Simulation summary

With transition-state theory on RPBE//r2SCAN+rVV10, we obtain for the etch step (*O)3Si(NH2) + HCl(g) → (*O)2SiCl(NH2) + *OH (HCl breaking the Si-O back bond) on α-cristobalite SiO2(101) with 4.9 single silanols per nm² (1.63 nm² cell) (remark: r2SCAN+rVV10 missed its lab check on barriers) a log10 of the rate of crossing the barrier in s⁻¹ (from the gas at 1 Torr, per free site, 25 °C) of -27.2, a log10 of the rate of crossing the barrier in s⁻¹ (from the gas at 1 Torr, per free site, 250 °C) of -14.7 and a log10 of the rate of crossing the barrier in s⁻¹ (from the gas at 1 Torr, per free site, 600 °C) of -7.9.
Calculations on the reaction Al(CH3)3(g) → Al(CH3)2* + CH3* (dissociative adsorption; Al(CH3)2 goes to the As atom and CH3 to the Ga atom) at a threefold atom at the trench's edge and the dimer atom that it bears (bare Ga and bare As) on adsorbate-free GaAs(001)-β2(2×4) (in-plane supercell area 2.55 nm²) with HSE06-D3(BJ)//r2SCAN+rVV10 (remark: not checked against measurements) yield an adsorption energy before reaction (negative if bound) of -1.35 eV and a reaction energy (from the separated reactants to the product) of -1.41 eV.
With rev-vdW-DF2, we obtain for the reaction CH2C(O)CHC(O)CHO* → CH2C(O)CHC(O)CO* + H* on Cu(111) (remark: this method missed its lab check) an activation barrier from the adsorbed reactant of 0.93 eV.
Calculations on the jump of one matrix aluminum atom into an adjacent vacant aluminum site in AlSc (Pm-3m, #221) (migration path of 3.37 Å, initial-to-final site vector (1, 0, 0) in crystal coordinates) with PBEsol (remark: not checked against measurements; may depend on the cell's size; the crystal distorts easily, so it may depend on the cell) yield an energy barrier of 2.57 eV.
With r2SCAN, we obtain for a Ga atom (neighbours O at 1.82, 1.90 and 1.93 Å; H at 2.03 Å; nearest metal Ga at 2.87 Å; 1.67 Å from the defect) at an O vacancy holding one H (charge 0; as H on metal; the missing O was bonded to 3 Ga; nearest metals Ga at 1.3 Å, Ga at 1.7 Å, Ga at 2.8 Å, Ga at 3.3 Å and Ga at 3.5 Å) in amorphous Ga-Zn-O with Ga:Zn = 5:1 (remark: a learned potential made the glass; this form is never the stable one in HSE06) a net s spin on the atom (in its PAW sphere) of 0.032 electrons, a net p spin on the atom (in its PAW sphere) of 0.041 electrons and a net d spin on the atom (in its PAW sphere) of 0.011 electrons.
With B2GP-PLYP-D3(BJ)//ωB97X-D3(BJ), we obtain for the gas-phase dissociative ionization e⁻ + 4-MeOC6H4NH2 → C6H6NO (SMILES Nc1ccc([O])cc1) + CH3⁺ + 2 e⁻ (parent molecule: 4-methoxyaniline) (remark: this method's mean absolute error is over its lab check's limit; spin-contaminated) a thermochemical threshold energy at 0 K of 12.24 eV.
With ωB97M-V/C-PCM//B3LYP-D4, we obtain for the cleavage of the Si–Ge bond by aqueous OH⁻ in the Si(OH)3-GeH3 cluster model of SiGe (3 additional explicit water molecules, 1 M etchant, associative mechanism) (remark: this method missed its lab check; ωB97M-V's barriers for Ge and SiGe are far above those from measured etch rates) a Gibbs energy barrier at 25 °C (largest rise from the reactants or any minimum reached first) of 53.8 kJ/mol and a log10 of the Eyring rate per bond in s⁻¹ (25 °C, 1 mol/L of etchant) of 3.4.
Calculations on an excess Sb atom dissolved in porous OSG (SiCOH) at two methyl groups per three Si (energetically preferred site of each cell, arithmetic mean over cells) with r2SCAN+rVV10 on r2SCAN geometries (remark: not checked against measurements; the glass is a bond-switching model) yield a transition level above valence band (+2/+1) of 0.32 eV, a transition level above valence band (+1/0) of 2.38 eV and a transition level above valence band (0/-1) of 4.75 eV.
Calculations on interstitial Ti in ZrO2 (Pca21) (in the growth that favours it most, with chemical potentials relative to the elements of -0.31 eV for Ti) with r2SCAN with HSE06 band edges (remark: a lower state may be missing; not checked against measurements) yield a formation energy with Fermi level at valence band top (charge +4) of -10.64 eV, a formation energy with Fermi level at valence band top (charge +3) of -7.86 eV, a formation energy with Fermi level at valence band top (charge +2) of -4.59 eV, a formation energy with Fermi level at valence band top (charge +1) of -0.64 eV, a formation energy with Fermi level at valence band top (charge 0) of 3.48 eV and a formation energy with Fermi level in mid gap of 0.36 eV.
Calculations on an O atom (bonded to 1 In, 1 Ga and 2 Zn at 1.87 to 2.43 Å) in amorphous InGaZnO4 (non-defective cell, melt-quench realization 8) with r2SCAN with semicore states (remark: such values missed their lab check; a learned potential made the glass) yield a quadrupole coupling C_Q of ¹⁷O of -3.33 MHz.
Calculations on the elementary step Ta(NH2)F2(ad) → TaF2(ad) + NH2(ad) on ε-TaN(10-11) terminated by N atoms with rev-vdW-DF2 (remark: this method puts whole depositions too far uphill) yield a reaction energy (each species adsorbed separately) of -0.25 eV.
With r2SCAN, we obtain for an In atom (bonded to 5 O; to 6 O without the defect; 3.18 Å from the defect) at interstitial H (charge +1; as a hydroxyl; nearest metals Ga at 2.5 Å, In at 2.7 Å, Ga at 2.9 Å, Ga at 3.2 Å and In at 3.2 Å) in amorphous In-Ga-O with In:Ga = 3:1 (remark: not checked against measurements; a learned potential made the glass; without the cell's charged background, about 0.2 eV higher per unit of positive charge; with the core hole its sign may differ) an initial-state In 1s binding-energy shift (relative to its element's mean in the defect-free film) of 0.17 eV and an initial-state In 1s binding-energy shift (relative to the same atom without the defect) of 0.49 eV.
With DD-PBE0 on HSE06 geometries, we obtain for a pair made of a nitrogen atom occupying a carbon lattice site and an arsenic atom occupying a silicon lattice site (N_{C}–As_{Si}) in 4H-silicon carbide (4H polytype, charge +1, spin 1/2, on the hexagonal site of C and the quasi-cubic site of Si, about Cs symmetry, nucleus: C with 3 Si at 1.88 to 1.90 Å and 1 As at 1.92 Å, 1.92 Å from the atom with the most spin) an isotropic ¹³C hyperfine coupling a of 10.7 MHz, an axial ¹³C hyperfine coupling b (A∥ = a + 2b) of 6.10 MHz and a net spin on the atom (in its Voronoi cell) of 0.060 electrons.
Calculations on one H2 molecule in a-BN with sp² hybridization (saddle point at a single cell's diffusion bottleneck, in an B9N9 ring, centered 2.15 Å from the closest atom of the guest-free glass, closest contact d(H–N) = 1.96 Å) with r2SCAN+rVV10 (remark: the glass is a bond-switching model; for the intact gas, which may also react with the glass) yield a Bader charge of the molecule of -0.03 e, a bond length in the molecule of 0.742 Å, a largest displacement of an atom of the glass of 0.18 Å and a strain energy of the glass of 0.13 eV.
With HSE06 + Boltzmann transport with a constant mean free path, we obtain for Ga2Ni6Y3 (Im-3m, #229) (after r2SCAN structural relaxation) (remark: not checked against measurements) a transverse orbital magnetoresistance Δρ/ρ (averaged over three axes, with field times mean free path at 100 T nm) of 4.8 %, a transverse orbital magnetoresistance Δρ/ρ (averaged over three axes, with field times mean free path at 1000 T nm) of 100 %, a longitudinal orbital magnetoresistance Δρ/ρ (averaged over three axes, with field times mean free path at 100 T nm) of 2.6 % and a longitudinal orbital magnetoresistance Δρ/ρ (averaged over three axes, with field times mean free path at 1000 T nm) of 33 %.
With HSE06, we obtain for polar orthorhombic (space group No. 29) Hf0.5Zr0.5O2 co-substituted with Y (6.25% of cation sites) and Gd (6.25% of cation sites) plus compensating O-site vacancies (3.12% of O sites) (stress-free, Hf14Zr14Y2Gd2O62 SQS supercell, one configuration) (remark: not checked against measurements) a mean optical permittivity of 4.41.